DFT results

crystal	symmetry	case	theory	remark	formation energy [eV]
Rb2Cd2SSe2	C2/m	neutral S-on-Se antisite, 28-atom cell, from the pure elements	LDA	doubtful: it includes the strain energy of another functional's geometry	-0.1
yttrium scandium selenide YScSe₂	No. 164	neutral Se vacancy defect, 36-atom supercell, referenced to the pure elements	r2SCAN	-	4.8
intermetallic Sr₂Rh₄Ga₃Sn	No. 115	neutral antisite Sn on the Rh sublattice (site 1 of 3), 30-atom supercell, referenced to the pure elements	HSE06	doubtful: it includes the strain energy of another functional's geometry	1.9
intermetallic Ca₃LaAu₄	No. 229	neutral Au vacancy defect, 32-atom supercell, referenced to the pure elements	r2SCAN	-	1.6
In₂Sb₂SeTe₅	No. 8	neutral native In interstitial, 30-atom supercell, referenced to the pure elements	HSE06+D3(BJ)	doubtful: it includes the strain energy of another functional's geometry	0.5
ordered Mg₀.₂₅Zn₀.₇₅Se	No. 215	neutral Se vacancy defect, 32-atom supercell, referenced to the pure elements	r²SCAN+rVV10	-	4.0
intermetallic La₄NiGa₃	No. 25	neutral antisite La on the Ni sublattice, 32-atom supercell, referenced to the pure elements	PBEsol	-	1.1
Zr3SiO8	I-42m	neutral Zr vacancy (4-fold site), 24-atom cell, from the pure elements	r2SCAN	-	16.8
Hf2GeAs3	P-4m2	neutral As vacancy (8-fold site), 24-atom cell, from the pure elements	r2SCAN	-	1.5
intermetallic Pd₁₂Ag₃Cu	No. 123	neutral antisite Ag on the Pd sublattice (site 5 of 5), 32-atom supercell, referenced to the pure elements	PBEsol	-	0.0
MnCoAl12	Amm2	neutral Al vacancy (next to 10 Al and 1 Mn), 42-atom cell, from the pure elements	PBEsol	-	0.5
CsAgC2	P42/mmc	neutral H interstitial, 32-atom cell, from the pure elements	HSE06	-	1.2
scandium cobalt titanium silicide ScCoTiSi₂	No. 12	neutral Si vacancy defect (3-fold site), 30-atom supercell, referenced to the pure elements	r²SCAN+rVV10	-	3.6
Sn3Ge5	P-4m2	neutral Ge vacancy (next to 4 Ge), 32-atom cell, Sn-rich	PBEsol	-	2.1
titanium niobium germanide TiNb₂Ge₂	No. 127	neutral Nb vacancy defect, 30-atom supercell, referenced to the pure elements	MS-PBEl	doubtful: it includes the strain energy of another functional's geometry	2.7
intermetallic Au₆AgSn	No. 187	neutral antisite Ag on the Au sublattice (site 2 of 2), 24-atom supercell, referenced to the pure elements	r2SCAN	-	-0.1
Ra2CuPoO6	Fm-3m	neutral Cu vacancy, 40-atom cell, from the pure elements	PBEsol	doubtful	3.4
intermetallic VPt₁₄Ni	No. 123	neutral Pt vacancy defect (site 2 of 5), 32-atom supercell, referenced to the pure elements	MACE-MPA-0 (machine-learned potential)	-	0.7
Pb2Cd2S3Te	P1	neutral S vacancy (site 2 of 3), 32-atom cell, from the pure elements	SevenNet-0 (machine-learned potential)	-	1.1
intermetallic TiWRu₃Co₃	No. 99	neutral Co vacancy defect (next to 4 Co, 4 Ru and 4 W), 32-atom supercell, referenced to the pure elements	r²SCAN+rVV10	-	2.2
GePRu₂Y	No. 107	neutral Ru vacancy defect, 25-atom supercell, referenced to the pure elements	rev-vdW-DF2	doubtful: it includes the strain energy of another functional's geometry	1.4
B2 W₀.₅Mo₀.₅	No. 221	neutral Mo vacancy defect, molybdenum-rich, 32 atoms/cell	PET-MAD-S 1.6 (machine-learned potential)	-	3.4
magnesium cobalt nickel carbide MgCoNi₂C	No. 123	neutral Co vacancy defect, 30-atom supercell, referenced to the pure elements	BEEF-vdW	doubtful: it includes the strain energy of another functional's geometry	0.7
molybdenum nickel silicide MoNi₂Si₂	No. 127	neutral antisite Ni on the Mo sublattice, 30-atom supercell, referenced to the pure elements	PBEsol	-	0.5